We ran hybrid DFT (HSE06) on BaSrCaH4F2 [I4mm] and found that its theoretical smallest direct gap is 3.09 eV and its theoretical SOC-corrected band gap is 2.51 eV.
When tetragonal CaV₄O₉ [P4/n] is calculated with HSE06 (on a learned potential's structures, which DFT didn't relax again where its forces were small, with any size correction from that potential's own relaxations, and in HSE06's lattice), the HSE06 migration barrier of interstitial Cu along the lowest-energy path is 0.68 eV.
As measured, AlWO4 (C2/m) has a density of 7.69 g/cm³ (single crystal). When monoclinic AlWO₄ [C2/m] is calculated with hybrid DFT (HSE06), the theoretical smallest direct gap is 2.39 eV, the theoretical SOC-corrected band gap is 2.32 eV, the calculated density is 7.73 g/cm^3 and the signed distance to the hull of all other phases (positive above) is -12 meV atom⁻¹.
We ran r2SCAN+rVV10 on orthorhombic RuSbAs [Pmn2₁] and found that its bulk modulus is 147 GPa.